DFT results

Within r²SCAN ΔSCF on r²SCAN+rVV10 geometries, a Cl atom (in Cl3Hf; bonded to Hf, and to Co of the surface) of the adsorbed product of the step HfCl4 → HfCl3* + Cl* on adsorbate-free Co(0001) (adsorbed at a surface density of 1.19 × 10¹⁴ per cm²) (remark: not checked against measurements; the product may have lower forms) is found to have a core-level Cl 2p3/2 binding-energy shift (relative to Cl bonded to Hf in gaseous HfCl4, after adding the adsorbate-free surface's work function) of -2.22 eV, an initial-state part of the Cl 2p3/2 shift (relative to Cl bonded to Hf in gaseous HfCl4, after adding the adsorbate-free surface's work function) of 0.24 eV and a final-state (screening) part of the Cl 2p3/2 shift (relative to Cl bonded to Hf in gaseous HfCl4, after adding the adsorbate-free surface's work function) of -2.46 eV.
Within PBEsol ΔSCF on r²SCAN+rVV10 geometries, a Cl atom (bonded to Hf; accepting an H bond from O; Cl-Hf 2.41 Å; one of 2 alike) of intact adsorbed HfCl4 on α-cristobalite SiO2(101) slab with single (Q3) silanols at a coverage of 4.9 nm⁻² (adsorbed at a surface density of 0.61 × 10¹⁴ per cm²) (remark: not checked against measurements) is found to have a core-level Cl 2p3/2 binding-energy shift (relative to Cl bonded to Hf in gaseous HfCl4) of -1.73 eV.
A Cl atom (bonded to 3 Ir of the surface) of the adsorbed product of the step MoO2Cl2 → MoO2Cl* + Cl* on bare Ir(111) (coverage 0.98 per nm²) was studied in r²SCAN ΔSCF on r²SCAN+rVV10 geometries (remark: not checked against measurements; the product may have lower forms), where its core-level Cl 2p3/2 binding-energy shift (relative to Cl bonded to Mo in gaseous MoO2Cl2, after adding the adsorbate-free surface's work function) equals -2.27 eV, its initial-state part of the Cl 2p3/2 shift (relative to Cl bonded to Mo in gaseous MoO2Cl2, after adding the adsorbate-free surface's work function) equals 1.04 eV and its final-state (screening) part of the Cl 2p3/2 shift (relative to Cl bonded to Mo in gaseous MoO2Cl2, after adding the adsorbate-free surface's work function) equals -3.31 eV.
Within HSE06 ΔSCF on r²SCAN+rVV10 geometries, a Cl atom (in Cl3Si; bonded to Si, and to Zn of the surface) of reacted SiCl4 (split into Cl3Si (on O and Zn) and Cl (on Ga)) on bare amorphous InGaZnO4 (coverage 0.86 per nm²) (remark: not checked against measurements; one small patch, and a learned potential made the glass; other products may be lower) is found to have a core-level Cl 2p3/2 binding-energy shift (relative to Cl bonded to Si in gaseous SiCl4) of -0.30 eV.